Simulation summary

Within HSE06, F on O's site next to Zr on Hf's site in HfO2 [Pca21] (in its lowest form at each charge) (remark: the supercell may bias an open shell's anisotropy; not checked against measurements) is found to have a slope of the defect formation energy versus biaxial strain in the (001) plane (tensile positive) for charge state 0 of -43 meV/% and a ∂E_form/∂ε for [100] uniaxial loading with free lateral relaxation, tensile strain positive, charge 0 of 3 meV/%.